Simulation summary

Compound; Space group; Functional; Result
ScGeBO5; P31; r²SCAN; average volume per atom 10 Å3/atom
W3C2; Amm2; r²SCAN; "ρ 16.49 g cm⁻³; cohesion energy 7.89 eV atom⁻¹; total DOS at the Fermi energy 0.20 per eV per atom"
WCoBO6; Pna2_1, orthorhombic; r²SCAN+U; average volume per atom 9 Å3/atom
AlVTi2(100) slab; Cmcm, orthorhombic; r²SCAN; surface formation energy 2.1 J/m2
Y2Ge3N4; P-421m; r²SCAN; net magnetic moment μ 0.0 μB/atom
RhSCl; R-3m, rhombohedral; HSE06; calculated minimum direct band gap 2.60 eV
WAl2O6; P4_2/mnm, tetragonal; HSE06; average volume per atom 10 Å3/atom
AlMn6Sb; P4/mmm, tetragonal; r²SCAN; "ρ 6.47 g cm⁻³; formation energy ΔEcp relative to the most competing phases 33 meV per atom; cohesion energy 3.31 eV atom⁻¹; total DOS at the Fermi energy 0.40 per eV per atom"
Ni23P6; Fm-3m, cubic; PBEsol; "ρ 8.02 g cm⁻³; formation energy ΔEcp relative to the most competing phases 93 meV per atom; total DOS at the Fermi energy 0.85 per eV per atom"
Fe2Co; I4/mmm; r²SCAN; "ρ 8.20 g cm⁻³; formation energy ΔEcp relative to the most competing phases -1 meV per atom; cohesion energy 4.85 eV atom⁻¹; total DOS at the Fermi energy 0.31 per eV per atom"
Ni2Mn2H; Cmce, orthorhombic; r²SCAN; calculated energy gap 0.0 eV
perovskite ZrBaS3; -; r²SCAN; average volume per atom 25 Å3/atom
GaBeLa(0001) slab; P-6m2, hexagonal; r²SCAN; surface formation energy 1.3 J/m2
TiPbO4; Cmmm, orthorhombic; r²SCAN+rVV10; ΔHf -2.2 eV atom⁻¹
InRh4Fe3; Im-3m, cubic; r²SCAN, harmonic; "frequency of the lowest-lying optic mode at the Brillouin-zone centre (r²SCAN, imaginary taken as negative) 89 cm-1; max. phonon frequency at q = 0 (r2SCAN, without NAC) 273 cm-1; lowest cell-doubling phonon frequency (r2SCAN, negative if imaginary) 71 cm-1; phonon ω_min (r2SCAN, negative if imaginary, else 0) 0 cm-1; highest phonon frequency calculated with r2SCAN 273 cm-1; avg. phonon freq. (DFT, r2SCAN) 171 cm-1"
Ba3Ir2O9; P63/mmc; r²SCAN; average volume per atom 15 Å3/atom